Rh(acac)3 adsorbed on Rh(111) precovered with 3.8 CO per nm², 1.57 nm² cell, acac: acetylacetonate by rev-vdW-DF2 → adsorbate net charge from Bader charge analysis -0.34 e, adsorbate-induced work function change -1.81 eV, highest adsorbate normal-mode frequency (harmonic approximation) 3114 cm-1
Al(C2H5)3 adsorbed on (110)-oriented, Al/Ni-terminated NiAl after predeposition of 12.8 Al atoms per nm², supercell area of 0.94 nm² by rev-vdW-DF2 (remark: an adsorbed state may be short-lived) → adsorbate net charge from Bader charge analysis -0.37 e, adsorbate-induced work function change -0.26 eV, highest adsorbate normal-mode frequency (harmonic approximation) 3000 cm-1
CoO(iPr-amd) adsorbed on Co(0001), iPr-amd: N,N'-diisopropylacetamidinate by rev-vdW-DF2 → adsorbate net charge from Bader charge analysis -0.95 e, adsorbate-induced work function change, one adsorbate per 1.33 nm² -1.42 eV, highest adsorbate normal-mode frequency (harmonic approximation) 3059 cm-1
aniline adsorbed on Ir(111), with a quarter layer of O in fcc hollows (2×2), molecularly adsorbed at 0.98 per nm² by r2SCAN+rVV10 (remark: a bond of the surface opens) → Q_Bader(adsorbate), net 0.62 e, work function shift upon adsorption -1.64 eV
C2H6 on fluorinated β-Ga2O3(010) (2.9 terminal F and 8.7 bridging F per nm²), molecularly adsorbed at 0.73 per nm² by r2SCAN+rVV10 (remark: the surface is metastable, as it has a lower form) → Q_Bader(adsorbate), net 0.05 e, vacuum level shift upon adsorption -0.29 eV
SiHCl3 adsorbed on Si-terminated tetragonal MoSi2(112) precovered with 12.1 O per nm², 1.24 nm² cell by rev-vdW-DF2 (remark: the surface itself rearranges; the layer has a lower arrangement that the search missed; may include a further rebuilding of the surface) → adsorbate net charge from Bader charge analysis 0.07 e, adsorbate-induced work function change -0.53 eV, highest adsorbate normal-mode frequency (harmonic approximation) 2262 cm-1
CH2 adsorbed on the Ru (0001) facet by rev-vdW-DF2 → adsorbate net charge from Bader charge analysis -0.45 e, adsorbate-induced work function change, one adsorbate per 1.02 nm² -0.24 eV, highest adsorbate normal-mode frequency (harmonic approximation) 2951 cm-1
2,2,6,6-tetramethyl-3,5-heptanedione (enol) adsorbed on amorphous SiO2 with 4.1 F per nm², coverage 0.69 per nm², intact by r2SCAN+rVV10 (remark: one small patch, and a learned potential made the glass; the surface is metastable, as it has a lower form) → Q_Bader(adsorbate), net 0.02 e, vacuum level shift upon adsorption -0.62 eV
RuCp2 adsorbed on Si(100)-(2×1), with one OH and one H on each dimer, and every OH on the same side of the row, molecularly adsorbed at 0.85 per nm² by r2SCAN+rVV10 → Q_Bader(adsorbate), net 0.09 e, vacuum level shift upon adsorption -0.58 eV
trisilylamine adsorbed on TiN(111), with a full layer of O in the places of the next N, and H on one O in three, molecularly adsorbed at 1.08 per nm² by r2SCAN+rVV10 (remark: an idealized termination) → Q_Bader(adsorbate), net 0.06 e, work function shift upon adsorption -0.01 eV
AlMe2Cl adsorbed on bare tetragonal SrTiO3(001), TiO2-ended, molecularly adsorbed at 0.83 per nm² by r2SCAN+rVV10 (remark: partly dissociated, with a bond stretched by over 18%; the real surface's reconstruction is left out; at best metastable, as a reacted form is lower in r2SCAN+rVV10) → Q_Bader(adsorbate), net 0.47 e, vacuum level shift upon adsorption 0.43 eV
CH3O adsorbed on Mo(110) precovered with 10.7 F per nm², 1.12 nm² cell by rev-vdW-DF2 (remark: the layer has a lower arrangement that the search missed) → adsorbate net charge from Bader charge analysis -0.47 e, adsorbate-induced work function change -0.38 eV, highest adsorbate normal-mode frequency (harmonic approximation) 3088 cm-1